Q: What does HSE06 + spin-orbit coupling give for n-type carriers in tetragonal CsN3?
A: The Seebeck coefficient at 900 K and a carrier concentration of 1e+18 cm⁻³ is -749 μV/K, the Seebeck coefficient at 900 K and a carrier concentration of 1e+19 cm⁻³ is -551 μV/K, the Seebeck coefficient at 900 K and a carrier concentration of 1e+20 cm⁻³ is -354 μV/K and the Seebeck coefficient at 900 K and a carrier concentration of 1e+21 cm⁻³ is -165 μV/K.